DFT results

wurtzite GaN (P63mc), Mn on Ga's site next to Si on Ga's site, in its lowest form at each charge by HSE06 (remark: the pair may not be bound; not checked against measurements) -> V_rel (q = +2, E_F = VBM) -4.5 Å3, defect relaxation volume in charge state +2 at E_F = E_CBM 7.7 Å3, linear strain dependence of the formation energy under in-plane biaxial tension on (001), defect charge +2, Fermi level pinned at the valence band edge -4 meV/%, strain derivative of the defect formation energy for uniaxial stress along [100] (tensile strain positive), charge state +2, E_F at the VBM, minimum over defect orientations -42 meV/%, maximum strain derivative of the defect formation energy over orientations, uniaxial tension along [100], charge state +2, Fermi level at the VBM 31 meV/%
indium(III) phosphide (InP), Ru replacing In (RuIn), most favourable atomic arrangement for each defect charge by DD-r²SCAN -> relaxation volume of the defect with charge 0 -17.0 Å3, lower bound over defect orientations of the formation energy change per unit tensile biaxial strain in the (001) plane, defect charge 0 34 meV/%, biaxial strain coefficient of the defect formation energy ((001) plane, tensile positive), highest value over all orientations, charge state 0 86 meV/%, lowest slope of formation energy vs. tensile strain among defect orientations, uniaxial stress along [110], charge 0 -14 meV/%, dE_f/dε for uniaxial stress ∥ [110] (ε > 0 in tension, q = 0, max. over orientations) 47 meV/%
HfZrO4 (Pc), Ga on Hf's site next to Ti on Hf's site, an ordered alloy, in its lowest form at each charge by DD-r²SCAN (remark: the pair may not be bound; not checked against measurements) -> V_rel (q = -2, E_F = VBM) 0.1 Å3, defect relaxation volume in charge state -2 at E_F = E_CBM -4.2 Å3
alpha-aluminium oxide, Zr replacing Al next to Cl replacing O (ZrAl–ClO), most favourable atomic arrangement for each defect charge by r2SCAN (remark: the pair may not be bound; not checked against measurements) -> V_rel (q = +2, E_F = VBM) 21.5 Å3, defect relaxation volume in charge state +2 at E_F = E_CBM 37.4 Å3, linear strain dependence of the formation energy under in-plane biaxial tension on (001), defect charge +2, Fermi level pinned at the valence band edge -455 meV/%, strain derivative of the defect formation energy for uniaxial stress along [100] (tensile strain positive), charge state +2, E_F at the VBM, minimum over defect orientations -199 meV/%, maximum strain derivative of the defect formation energy over orientations, uniaxial tension along [100], charge state +2, Fermi level at the VBM -135 meV/%
monoclinic hafnium dioxide, O monovacancy next to S replacing O (VO–SO), most favourable atomic arrangement for each defect charge by DD-r²SCAN (remark: not checked against measurements) -> V_rel (q = +2, E_F = VBM) 8.3 Å3, defect relaxation volume in charge state +2 at E_F = E_CBM 10.8 Å3, linear strain dependence of the formation energy under in-plane biaxial tension on (001), defect charge +2, Fermi level pinned at the valence band edge -163 meV/%, strain sensitivity of the charged-state formation energy at the VBM, q = +2, uniaxial tensile stress along [100], signed per unit tensile strain -58 meV/%
alpha-quartz SiO2 (P3221), B on Si's site next to S on O's site, in its lowest form at each charge by HSE06 (remark: not checked against measurements) -> V_rel (q = -1, E_F = VBM) 5.1 Å3, defect relaxation volume in charge state -1 at E_F = E_CBM -11.8 Å3, linear strain dependence of the formation energy under in-plane biaxial tension on (001), defect charge -1, Fermi level pinned at the valence band edge -29 meV/%, strain derivative of the defect formation energy for uniaxial stress along [100] (tensile strain positive), charge state -1, E_F at the VBM, minimum over defect orientations -34 meV/%, maximum strain derivative of the defect formation energy over orientations, uniaxial tension along [100], charge state -1, Fermi level at the VBM 10 meV/%
zinc-blende GaAs (F-43m), interstitial Si, in the lowest form on its migration path by PBEsol (remark: a rival form or path lies close; the same calculation in r2SCAN missed its lab check) -> relaxation volume of the defect with charge 0 24.8 Å3